| formula | space group | case | theory | remark | result |
|---|---|---|---|---|---|
| FeCoNi$_{5}$Pt | Immm | - | rVV10 | - | magnetization M 1.00 μ_B/atom |
| Fe$_{6}$Al$_{2}$GaB$_{6}$ | C2/m | - | rMS-RPBEl | doubtful: it includes the strain energy of another functional's geometry | Fe$_{2}$AlB$_{2}$–Fe$_{2}$GaB$_{2}$ mixing energy (Cmmm endmembers as reference) -1.954 meV atom⁻¹ |
| Sr3Ti2SnO9 | P-3m1 | neutral Sr vacancy (site 2 of 2), 30-atom cell | HISS | doubtful: the run may have ended in a false, metastable or unconverged electronic or spin state | computed widest gap in the density of states around E$_{F}$ 3.583 eV; computed HOMO-LUMO gap 0.000 eV; total magnetic moment per cell 2 Bohr magnetons; largest single-site spin moment (m$_{max}$) 0.426 Bohr magnetons |
| Lu$_{3}$ScGe$_{4}$ | Cm | - | GGA-PBEsol | - | E$_{form}$ -0.87 eV per atom |
| Au$_{3}$Sn$_{2}$Sb (100) surface | C2/c | film thickness 10.2 Å | r²SCAN | - | avg. NN distance r$_{NN}$ 2.760 Å; distance between the top and bottom atomic planes of the slab 6.880 Å; shortest interatomic distance d$_{min}$ 2.685 Å |
| MgCdSe$_{2}$ | P3m1 | neutral cadmium vacancy (V$_{Cd}$) (site 1 of 3), calculated in a cell of 48 atoms | OFR2 | - | computed widest gap in the density of states around E$_{F}$ 1.390 eV; computed HOMO-LUMO gap 0.000 eV |
| Sr$_{4}$NbSb$_{3}$O$_{14}$ | Cm | - | r²SCAN | doubtful | harmonic average of the effective mass of holes over crystal directions 1.664 m0 |
| Sr$_{3}$CaAl$_{8}$ | P3m1 | neutral strontium vacancy (V$_{Sr}$) (next to 12 Al and 4 Sr), relative to the pure elements, supercell of 36 atoms | PET-OMAD-S (machine-learned potential) | - | formation enthalpy 1.78 eV |
| inverse Heusler Fe$_{2}$CoGe | - | molybdenum substituting for cobalt (Mo$_{Co}$), substituted fraction x = 1/8 | r²SCAN | - | ΔE$_{sub}$ 0.88 eV |
| AgS$_{2}$ (001) surface | Pa$\bar{3}$ | film thickness 12.2 Å | vdW-DF-cx | - | E$_{vac}$ − E$_{F}$ 5.18 eV |
| Sc$_{4}$SnC$_{2}$Se | P$\bar{6}$m2 | neutral scandium vacancy (V$_{Sc}$) (site 2 of 2), relative to the pure elements, supercell of 32 atoms | GGA-PBEsol | - | formation enthalpy 5.75 eV |
| Sr$_{3}$SeTe$_{2}$ (001) surface | Immm | film thickness 6.9 Å | HSE06 | - | avg. NN distance r$_{NN}$ 3.192 Å; distance between the top and bottom atomic planes of the slab 4.780 Å; shortest interatomic distance d$_{min}$ 3.084 Å |
| chalcopyrite copper aluminum disulfide | - | iridium substituting for aluminum (Ir$_{Al}$), substituted fraction x = 1/8 | r2SCAN0 | - | total magnetic moment per cell 2 Bohr magnetons; largest single-site spin moment (m$_{max}$) 1.196 Bohr magnetons |
| Ga$_{2}$AlN$_{3}$ | Pm | magnesium substituting for aluminum (Mg$_{Al}$) (site 2 of 2), substituted fraction x = 1/8 | GGA-PBEsol | doubtful | total magnetic moment per cell 0.195 Bohr magnetons; largest single-site spin moment (m$_{max}$) 0.037 Bohr magnetons |
| Sn$_{2}$NiF$_{6}$ | P$\bar{3}$ | two-dimensional (2D) nanosheet, 1-layer slab | r2SCAN+rVV10 | - | average electron effective mass 2.60 m0 |
| SiGe$_{2}$N$_{4}$ (010) surface | P2$_{1}$/m | film thickness 7.6 Å | GGA-PBEsol | - | computed smallest direct gap 0.944 eV |
| RuPt | P$\bar{6}$m2 | - | HSE06 | - | computed band gap 0.00 eV |
| Nb4GaTe6Se2 | Imm2 | neutral Nb-on-Te antisite (site 2 of 3), 26-atom cell, from the pure elements | r²SCAN | - | formation enthalpy 3.05 eV |
| SnPtS$_{3}$Te | Cm | neutral sulfur vacancy (V$_{S}$) (site 3 of 6), calculated in a cell of 24 atoms | HSE06+D3(BJ) | - | DOS near E$_{F}$ (about ±0.4 eV) 0.073 states/eV per atom |
| W3VS7Se | Pm | neutral S vacancy (site 3 of 7), 24-atom cell | r2SCAN+D3(BJ) | - | DOS near E$_{F}$ (about ±0.4 eV) 0.209 states/eV per atom; spin polarization near the Fermi level -16.30 %; total magnetic moment per cell 1.553 Bohr magnetons; largest single-site spin moment (m$_{max}$) 0.905 Bohr magnetons |
| Sr$_{2}$PtSn$_{6}$ (0001) surface | P$\bar{3}$m1 | film thickness 18.0 Å | HSE06 | - | computed band gap 0.00 eV |
| CoVO4 | C2/m | (100) surface, 11.0 Å film | LDA | - | valence band maximum below the vacuum level 7.70 eV |
| Nb2B3 | Cmcm | - | r²SCAN | - | DOS near E$_{F}$ (about ±0.2 eV) 0.269 states/eV per atom |
| MgTiAu4 | P4/mmm | (110) surface, 9.6 Å film | optB86b-vdW | - | DOS near E$_{F}$ (about ±0.2 eV) 0.850 states/eV per atom |
| NaPdPS$_{4}$ | Fmmm | neutral palladium self-interstitial (Pd$_{i}$), calculated in a cell of 28 atoms | B1WC | - | computed widest gap in the density of states around E$_{F}$ 1.593 eV |
| FeCoPd$_{4}$ | P4/mmm | - | EAM (force field) | without LO-TO splitting | top zone-centre optical mode 248 cm-1 |
| HfZr4Se7Te3 | P3m1 | Bi substituting for Zr (site 1 of 4), 8.33% Bi | r2SCAN+D3(BJ) | doubtful: the average over energy may be far from the value at the Fermi level itself, and can even change the other way | DOS near E$_{F}$ (about ±0.4 eV) 0.179 states/eV per atom |
| SiN$_{2}$ (001) surface | Pa$\bar{3}$ | film thickness 6.7 Å | r²SCAN | - | electron affinity (EA) 2.34 eV |
| LuRhSn | P31m | platinum substituting for rhodium (Pt$_{Rh}$) (next to 6 Lu and 3 Sn), substituted fraction x = 1/9 | HSE06 | - | DOS near E$_{F}$ (about ±0.4 eV) 0.386 states/eV per atom |
| Hf$_{3}$FeCo$_{2}$ | P$\bar{3}$m1 | neutral iron vacancy (V$_{Fe}$), calculated in a cell of 36 atoms | r2SCAN+rVV10 | - | DOS near E$_{F}$ (about ±0.4 eV) 0.473 states/eV per atom; spin polarization near the Fermi level 41.11 %; total magnetic moment per cell 11.41 Bohr magnetons; largest single-site spin moment (m$_{max}$) 1.371 Bohr magnetons |
| TiCuGeSi (100) surface | P4/nmm | film thickness 3.6 Å | r²SCAN | - | computed band gap 0.00 eV |
| Sc$_{3}$CoAl$_{3}$Sn$_{2}$ (10$\bar{1}$0) surface | P$\bar{6}$2m | film thickness 6.0 Å | GGA-PBEsol | - | specific surface energy 1.20 J/m2 |